DFT results

Rb2Se5 (space group C2/m) by r²SCAN+D3(BJ) → formation energy from the elements -0.71 eV atom⁻¹
Ba2Fe2OSe2F2 (space group I4/mmm) by DFT-PBEsol → single-crystal elastic constant C13 45.86 GPa, single-crystal elastic constant C33 77.57 GPa, single-crystal elastic constant C44 39.94 GPa, max. atomic spin moment ms 3.289 μ_B, ν_VRH 0.284, longitudinal sound speed in the polycrystalline material 4.356 km/s
Ti2RuNiBi2 (space group I-42d), +1.6% biaxial strain in the (001) plane, other dimensions held by PBE0-1/3 → theoretical band-gap energy 1.58 eV
Al7N5As2 (space group R3m) by MACE-MPA-0 (machine-learned potential) → cell volume per atom 13.8 A^3/atom
ScAgSe2 (space group R-3m) by rVV10 → theoretical band-gap energy 0.97 eV
Ru5NiCu4 (space group P3m1) by SevenNet-0 (machine-learned potential) → single-crystal elastic constant C44 33.23 GPa, ν_VRH 0.428, longitudinal sound speed in the polycrystalline material 4.561 km/s, isotropic aggregate VS 1.618 km/s, Debye temperature from elastic constants 232.6 K
WMo3S2Se6 (space group P3m1) by rev-vdW-DF2 → formation energy from the elements -0.73 eV atom⁻¹
Cr3Ir (space group Pm-3m) by DFT (LDA) → compression modulus 337 GPa